Calculated properties

| crystal | symmetry | functional | E_f [eV atom⁻¹] |
|---|---|---|---|
| La4MgGa2 | R-3m | r²SCAN | -0.40 |
| FrGd2F7 | Cmmm | r²SCAN | -4.09 |